DFT results

With r²SCAN+D3(BJ)-ATM, we obtain for a Te atom occupying a Se lattice site in HgCdMg₂Se₄ (I4̄2m) (1 out of 16) (remark: doubtful: it includes the strain energy of another functional's geometry) a substitution energy E_sub of 0.7 eV.
Calculations on the (100) surface of CaPd2In7 (I4/mmm) (9.2 Å film) with hybrid DFT (HSE06) (remark: doubtful: it includes the strain energy of another functional's geometry) yield a surface energy per unit area of 0.8 J/m^2.
Calculations on an As atom occupying a Se lattice site (site 3 of 4) in MoW₃S₂Se₄Te₂ (P3m1) (1 out of 12) with EV93 (remark: doubtful) yield a net spin magnetization integrated over the cell of 0.236 μB and a largest local spin magnetic moment μ_spin of 0.031 μB.
With hybrid DFT (HSE06), we obtain for a Zr atom occupying a Zn lattice site (site 3 of 3) in 6H-ZnS (1 out of 18) (remark: doubtful) a net spin magnetization integrated over the cell of 2 μB and a largest local spin magnetic moment μ_spin of 1.196 μB.
With HISS+SOC, we obtain for a two-dimensional crystal of SnMgAt₄ (C2/m) (1-layer slab) an E_vac − E_VBM of 5.2 eV.
Calculations on Sc₄CSe₂S (Cmmm) with DFT (PBEsol) yield a polycrystalline longitudinal sound velocity of 6.529 km s⁻¹, a transverse sound velocity vt of the polycrystalline aggregate of 3.852 km s⁻¹ and a Debye temperature from elastic constants of 490.8 K.
With DFT (r2SCAN), we obtain for a (100)-oriented surface of Ag₂Au₅ (C2/c) (slab thickness = 12.8 Å) a workfunction of 4.9 eV.
With SOGGA, we obtain for SnAlIrCd (Cmc2₁) an enthalpy of formation of -0.3 eV atom⁻¹.
Calculations on PdAu9Ag2 (P4/mmm) with WC yield a DOS within ~0.4 eV of EF of 0.311 states/eV per atom.
Calculations on Al substituting for Sn (site 1 of 3) in Ba2MgAg3Sn4 (C222) (1 in 12) with hybrid DFT (HSE06) yield a substitution energy E_sub of 0.4 eV.
Calculations on a Te atom occupying a Se lattice site in Ti₃Se₂ (I4/mmm) (1 out of 10) with HSE06+D3(BJ) yield a DOS within ~0.4 eV of EF of 0.383 states/eV per atom.
Calculations on a neutral Sc vacancy (site 2 of 3) in Al₄AuSc₅ (P4/mmm) (40-atom host supercell) with DFT (r2SCAN) yield a mean radial displacement of the defect's first coordination shell (positive outward) of -0.314 Å and a displacement d_max of the most displaced host atom of 0.325 Å.